Calculated properties

Task: estimate the r2SCAN+U result for beta-BaV2(P2O7)2.
Answer: heat of formation -2.71 eV per atom

Task: estimate the r2SCAN+rVV10 result for TlOBr [Pmmn].
Answer: heat of formation -0.73 eV per atom

Task: estimate the hybrid DFT (HSE06) result for CuFeO(AsO4) [C2/c].
Answer: heat of formation -1.26 eV per atom

Task: estimate the r2SCAN0 result for trigonal lithium hexafluorozirconate.
Answer: heat of formation -3.79 eV per atom

Task: estimate the DFT (r2SCAN) result for Co2RhCl6 [Pnnm].
Answer: heat of formation -0.85 eV per atom

Task: estimate the DFT (r2SCAN) result for SrEuCu4O4 [I-4m2].
Answer: heat of formation -1.51 eV per atom

Task: estimate the DFT (r2SCAN) result for Sr3Nb4O12 [P4/mmm].
Answer: heat of formation -3.11 eV per atom

Q: What does r2SCAN+U give for SrBeWO5 [C2/c]?
A: The heat of formation is -2.75 eV per atom.

Q: What does DFT (r2SCAN) give for WNiP [Pnma]?
A: The heat of formation is -0.31 eV per atom.

Q: What does hybrid DFT (HSE06) give for Li2BeSiS4 [I-4]?
A: The heat of formation is -1.19 eV per atom.

Task: estimate the DFT (r2SCAN) result for IrZnGe [P4/nmm] (NSP calculation).
Answer: heat of formation -0.25 eV per atom

Q: What does DFT (r2SCAN) give for PrAcN2 [P63mc]?
A: The heat of formation is -1.30 eV per atom.

Task: estimate the r2SCAN+rVV10 result for P4O7 [P21/c].
Answer: heat of formation -1.81 eV per atom

Q: What does DFT (r2SCAN) give for RbGaH2 [I41/amd]?
A: The heat of formation is -0.26 eV per atom.

Q: What does rev-vdW-DF2 give for cyclooctasulfur monoxide [P-1]?
A: The heat of formation is -0.12 eV per atom.

Q: What does r2SCAN+U+rVV10 give for Na2Mn3I8 [R-3m]?
A: The heat of formation is -1.00 eV per atom.

Task: estimate the DFT (PBE) result for Li2La2Sb3As [I4mm].
Answer: heat of formation -0.94 eV per atom

Q: What does DFT (r2SCAN) give for RhSn [Pm-3m]?
A: The heat of formation is -0.30 eV per atom.

Q: What does r2SCAN+rVV10 give for EuAsO4 [I41/a]?
A: The heat of formation is -2.38 eV per atom.

Task: estimate the DFT (PBEsol) result for Hf3GeN [Cmcm].
Answer: heat of formation -1.22 eV per atom

Q: What does r2SCAN0 give for LiMgF3 [R3c]?
A: The heat of formation is -3.65 eV per atom.

Task: estimate the DFT (r2SCAN) result for SrZn2P2 [Pnma].
Answer: heat of formation -0.82 eV per atom

Task: estimate the DFT (r2SCAN) result for TiIrGa [Pnma].
Answer: heat of formation -0.76 eV per atom

Task: estimate the r2SCAN+U result for LiMnPd2O6 [C2/m].
Answer: heat of formation -1.19 eV per atom